| crystal | case | theory | remark | nearest surface B distance from adsorbate C [Å] | intra-adsorbate C–H bond length [Å] |
|---|---|---|---|---|---|
| CH adsorbed on Ir(111) precovered with 23.3 B per nm² | 1.03 nm² cell | rev-vdW-DF2 | the surface itself rearranges; the layer rearranges into a lower form than its reference; the search may have missed a lower arrangement of the layer | 1.55 | 1.09 |